Calculated properties

the gas-phase dissociative electron attachment e⁻ + Te(iPr)Cl → TeCl⁻ + iPr
functional: r2SCAN-D4//ωB97X-D3(BJ)
remark: not checked against measurements
reaction threshold energy from thermochemistry at 0 K: -0.36 eV

the gas-phase dissociative ionization e⁻ + AlH2(NMe2) → AlH2 + NMe2⁺ + 2 e⁻
functional: ωB97M-V//ωB97X-D3(BJ)
remark: not checked against measurements; a ground state's spin is unsure; the ion is taken intact, though it has a lower isomer
reaction threshold energy from thermochemistry at 0 K: 12.94 eV

gas-phase dissociative electron attachment e⁻ + MoCpMe2 → MoCpMe⁻ + CH3
functional: r2SCAN-D4//ωB97X-D3(BJ)
remark: not checked against measurements; a ground state's spin is unsure
reaction threshold energy from thermochemistry at 0 K: 1.82 eV

gas-phase dissociative electron attachment e⁻ + 1-C4F8 → CF3CF2CFCF⁻ + F, parent molecule: octafluoro-1-butene
functional: PBE0-D3(BJ)//ωB97X-D3(BJ)
remark: not checked against measurements
reaction threshold energy from thermochemistry at 0 K: 2.62 eV

gas-phase ion-pair formation e⁻ + AsH2(SiMe3) → AsH(SiMe3)⁺ (rearranged) + H⁻ + e⁻
functional: B2GP-PLYP-D3(BJ)//ωB97X-D3(BJ)
remark: not checked against measurements
reaction threshold energy from thermochemistry at 0 K: 9.94 eV

the gas-phase dissociative electron attachment e⁻ + Ni(C2H4)(CO)3 → Ni(CO)3⁻ + C2H4
functional: B2GP-PLYP-D3(BJ)//ωB97X-D3(BJ)
remark: not checked against measurements; spin-contaminated
reaction threshold energy from thermochemistry at 0 K: 0.22 eV

gas-phase dissociative ionization e⁻ + Ru(EtCp) → Ru⁺ + EtCp + 2 e⁻
functional: B2GP-PLYP-D3(BJ)//ωB97X-D3(BJ)
remark: not checked against measurements; an atom's spin-orbit lowering may be too small
reaction threshold energy from thermochemistry at 0 K: 10.59 eV

gas-phase ion-pair formation e⁻ + SiCl2(NHMe2) → SiCl2⁻ + HNMe2⁺ + e⁻
functional: B2GP-PLYP-D3(BJ)//ωB97X-D3(BJ)
remark: not checked against measurements
reaction threshold energy from thermochemistry at 0 K: 8.23 eV